Computed values

Calculations on an O atom (bonded to 2 In and 1 Ga; to 2 In and 2 Ga without the defect; 2.37 Å from the defect) at interstitial H (charge -1; as a hydroxyl; nearest metals Ga at 2.4 Å, Zn at 2.7 Å, In at 2.7 Å, Ga at 2.9 Å and Ga at 3.0 Å) in amorphous InGaZnO4 with LAK on r²SCAN geometries (remark: such values missed their lab check; a learned potential made the glass; metals trap two of the electrons, and in HSE06 such forms are almost never as stable as charge +1; includes a lasting rearrangement of the glass; the sign means little, as η is near 1) yield a ¹⁷O quadrupolar coupling constant C_Q of -4.06 MHz.